| Compound | Symmetry | Case | Theory | Remark | Result |
|---|---|---|---|---|---|
| surface step Co(CO)(ads) → Co(ads) + CO(ads) on CoSi₂(111) with Si termination | - | - | harmonic transition-state theory on RPBE//rev-vdW-DF2 | the barrier may be too low, as DFT didn't follow the whole path | log10(k_1/s⁻¹), forward step, T = 200 °C -4.5; log10(k_1/s⁻¹), forward step, T = 300 °C -1.6; log10(k_1/s⁻¹), forward step, T = 400 °C 0.5; common logarithm of the rate constant of the back reaction in s⁻¹ per site, at 300 °C and unit coverages 3.5 |
| the aqueous cleavage of the Si-N bond of SiF3-N(CH3)2 (a cluster model of SiCN) by F⁻ | - | 3 further explicit waters, etchant at 1 mol/L, associative path | B3LYP-D4/C-PCM | this method missed its lab check; rough, as its top isn't a saddle; ωB97M-V's Si-N barriers are far below those from measured etch rates | G(top) − G(bottom) at 25 °C for the two points that set the ωB97M-V barrier 38.8 kJ mol⁻¹ |
| amorphous SiO₂ surface model (OH coverage = 4.1 nm⁻²) | - | band of the Si-O stretch of OH bonded to Si (mixed with the bend of OH bonded to Si; motion of the slab's own bonds; the higher in wavenumber of 2 such; 2 modes per cell) at the reacting site before the step O-H* + (O)2MoCl3* → (O)3MoCl2* + HCl (earlier: MoCl5 binds at O-H and loses Cl as HCl, then the grafted group loses Cl as HCl to another O-H), simulation cell of 1.5 nm² | DFT-PBEsol | not checked against measurements; one small patch, and a learned potential made the glass | IR intensity per cell with the field normal to the surface 130 km/mol |
| zinc-blende ZnSe | F-43m | Mn substitutional on Zn (Mn_Zn), minimum-energy configuration at every charge state | DD-r2SCAN | not checked against measurements | defect relaxation volume for q = 0 5.8 Å3; dE_f/dε for biaxial strain in the (001) plane, tension positive, q = 0 -20 meV/%; slope of defect formation energy vs. axial tensile strain, uniaxial stress in the [110] direction, q = 0 -10 meV/% |
| SiC | F-43m | Ni_Si substitutional defect in the Si core of a pure-edge Lomer dislocation, Burgers vector 1/2⟨110⟩, line along ⟨110⟩, glide plane (001), core structure: 5/7 ring, one defect per 12.3 Å of line | HSE06 on r2SCAN geometries | not checked against measurements; the crystal between the cell's cores is strongly sheared | charge transition level ε(+1/0) in the bulk, relative to the VBM 0.50 eV; charge transition level ε(0/-1) in the bulk, relative to the VBM 0.92 eV |
| the reaction MoOF4* + Al* → MoOF3* + AlF* on Mo(110) precovered with 14.3 Al per nm² | - | 1.12 nm² cell | rev-vdW-DF2 | the saddle has no imaginary mode on a rigid slab | Mo–F distance in the transition state, breaking bond 2.49 Å; length of the forming F-Al bond in the transition state 2.76 Å; net QTAIM charge on the adsorbate in the transition state -3.08 e; zero-point energy correction to the forward activation energy -0.01 eV |
| zincblende BeO with 33.3% Mg cation substitution | - | zero external stress, random alloy modelled by one Be₃₂Mg₁₆O₄₈ SQS | r2SCAN+rVV10 | - | volume per cation 16.57 Å3 |
| GaAs | F-43m | interstitial oxygen at the 30° Shockley partial with an arsenic core, Burgers vector 1/6⟨112⟩, line along ⟨110⟩, glide plane (111), core structure: glide set, with its core atoms paired along the line, one defect per 16.0 Å of line | DFT (r2SCAN) | not checked against measurements | core-site defect level (0/-2) above bulk E_v 0.51 eV |
| amorphous gallium zinc oxide with an atomic Ga:Zn ratio of 2:1 | - | O atom (bonded to 2 Ga and 1 Zn; 3.64 Å from the defect) at an O vacancy holding one H (charge +1; as H on metal; the missing O was bonded to 2 Ga and 1 Zn; nearest metals Ga at 1.7 Å, Zn at 1.8 Å, Ga at 3.0 Å, Zn at 3.3 Å and Ga at 3.5 Å) | LAK on r2SCAN geometries | such values missed their lab check; a learned potential made the glass | electric quadrupole coupling constant C_Q of the O-17 nucleus 5.06 MHz |
| Ti at the Σ5 (310)[001] symmetric tilt boundary in body-centred cubic W | - | on W sites, solute coverage 6.3 atoms/nm² | r2SCAN + Landauer transport | this method missed its lab check on pure metals' clean boundaries; the solute hardly binds there; the solute's site lies off the boundary plane; may not be converged | excess specific resistance relative to the clean boundary 0.5 fΩ m²; AR 1.63 fΩ m²; R̄ 58.7 %; area-normalized Landauer conductance 0.3592 ×10¹⁵ S/m² |
| clean GaP(001)-2×4 with mixed dimers | - | reaction Ga(C2H5)3(g) → Ga(C2H5)2* + C2H5* (dissociative adsorption; Ga(C2H5)2 goes to the P atom and C2H5 to the Ga atom) at the two atoms of one dimer (bare Ga and bare P), 2.36 nm² cell | transition-state theory on rev-vdW-DF2//r2SCAN+rVV10 | r2SCAN+rVV10 missed its lab check on barriers | log10(k/s⁻¹) from the adsorbed state at 400 °C 10.0; log10(k/s⁻¹) from the adsorbed state at 550 °C 10.6; log10(k/s⁻¹) from the adsorbed state at 700 °C 11.0 |
| amorphous 5:1:6 indium-gallium-zinc oxide | - | In atom (bonded to 5 O; 2.58 Å from the defect) at interstitial H (charge -1; as H on metal; nearest metals Zn at 1.6 Å, In at 2.6 Å, Zn at 2.7 Å, Ga at 3.1 Å and Zn at 3.1 Å) | DFT (r2SCAN) | not checked against measurements; a learned potential made the glass; usually not the lowest form at this charge; includes a lasting rearrangement of the glass; without the cell's charged background, about 0.2 eV higher per unit of positive charge; with the core hole its sign may differ | initial-state In 1s core-level shift (CLS) from the mean In binding energy in the defect-free film -0.03 eV; initial-state In 1s core-level binding energy shift relative to the same atom in the defect-free structure -0.14 eV |
| Ge-I | - | P-In pair (P_Ge–In_Ge), at the measured lattice, charge 0, C3v symmetry, local vibrational mode: the highest of 2, 2-fold degenerate | DFT (r2SCAN) | - | vibrational frequency in the harmonic approximation 346 cm-1; harmonic vibrational frequency (64-site supercell, single k-point) 348 cm-1 |
| TaN | P-62m | La solute, chemical-potential range limited by precipitation of the pure elements or by vacancies forming spontaneously, without other compounds as competing phases | optB86b-vdW on r2SCAN geometries | the same calculation in r2SCAN missed its lab check; may not be converged with the cell's size; this route is in doubt | equilibrium activation energy Q for diffusion via Ta vacancies in the Ta-rich limit, measured from its lowest-energy site 7.57 eV; activation energy for Ta-vacancy-mediated diffusion at equilibrium under N-rich conditions, referenced to the most stable site 4.89 eV |
| gas-phase abstraction Co(EtCp)2 + OH → Co(cyclo[C(CH2CH2)CHCHCHCH])(EtCp) + H2O | - | - | ωB97X-D3(BJ) | a species has a lower, rearranged form | entropy of reaction at 298 K and 1 bar 18.2 J/(mol K); ZPE correction to ΔH_rxn -6.7 kJ mol⁻¹ |
| amorphous 1:3:6 indium-gallium-zinc oxide | - | O atom (bonded to 1 In, 1 Ga and 2 Zn at 1.88 to 2.14 Å), pristine structure from quench run 5 | HSE06 on r2SCAN geometries | such values missed their lab check; a learned potential made the glass | electric quadrupole coupling constant C_Q of the O-17 nucleus -3.18 MHz |